DFT results

According to r²SCAN+rVV10, trigonal Zr(HPO3)2 (space group P-3, trigonal) has a hole self-trapping energy of 0.60 eV and a depth of the self-trapped hole's level of 1.90 eV.

At the PBE level, tetragonal BaIr6B2 (space group P4/mmm, tetragonal) shows an energy of formation of -0.15 eV per atom.

According to r²SCAN+D4, rhombohedral YOF (space group R-3m, rhombohedral) has a net moment of 0.00 μB per atom.

At the r2SCAN level, the (212) surface of IrPtSi (space group Pnma) shows a work function of 5.13 eV.

At the r2SCAN level, tetragonal NaInO2 (space group I41/amd, tetragonal) shows a net moment of 0.00 μB per atom.

At the r2SCAN level, CuAlGe (space group R-3m) shows an energy of formation of -0.03 eV per atom.

At the r²SCAN+rVV10 level, monoclinic AgCuO2 (space group C2/m, monoclinic) shows a net moment of 0.00 μB per atom.

At the r2SCAN level, tetragonal BaPtSn3 (space group I4mm, tetragonal) shows a calculated band gap of 0.00 eV.

At the r²SCAN+rVV10 level, tetragonal MgMo4B4 (space group P-4m2, tetragonal) shows an energy of formation of -0.42 eV per atom.

According to VASP (PBEsol with hybrid band edges), WS2, doped with 10^18 cm⁻³ Ta, grown at 600 °C with anion share 0.1 has a log10 of the holes per cm³ of 16.84 and a supersaturation of -0.771 eV.

At the PBE level, hexagonal YNbN2 (space group P63/mmc, hexagonal) shows a density of 7.11 g/cm³, a cohesive energy of 6.87 eV/atom and a states at Fermi level of 0.01 per eV per atom.

At the PBE level, the HO–Si–NH–Si(CH2)(O)–CH3 surface dimer under +0.5% strain shows a strain and crowding energy of 1.74 eV per dimer and an ionisation energy of 3.80 eV.